vdW-DF gives MgVO3 (space group Cmcm) a computed largest gap near E_F of 2.185 eV and a computed energy of the lowest unoccupied state relative to the highest occupied state of 1.207 eV. r2SCAN+rVV10 gives nickel replacing cobalt (NiCo) (6-fold site) in YCo4Al (space group P-6m2) (1 in every 24 substituted) a D(E) averaged from about 0.4 eV below to about 0.4 eV above E_F of 0.777 states/eV per atom, a spin polarisation in the vicinity of the Fermi level of -50.22 %, a net spin magnetisation per cell of 31.89 μ_B and a maximum site-projected spin moment of 1.794 μ_B. GW (G₀W₀@r2SCAN) predicts that fluorine replacing oxygen (F_O) (site 3 of 6) in Sc2ZnVO6 (space group P1) (1 in every 18 substituted) (remark: doubtful) has a computed largest gap near E_F of 2.381 eV. r2SCAN+rVV10 predicts that TlMnSbI6(11-20) surface (space group P312) (11.3 Å slab) has a maximum site-projected spin moment of 4.593 μ_B.